vdW-DF-cx gives Hf$_{3}$S$_{4}$Se$_{2}$ (#156) (remark: doubtful: it includes the strain energy of another functional's geometry) a relative energy taking the P$\bar{3}$m1 atomic ordering with 17% unlike-species pairs as zero of -3.325 meV/atom.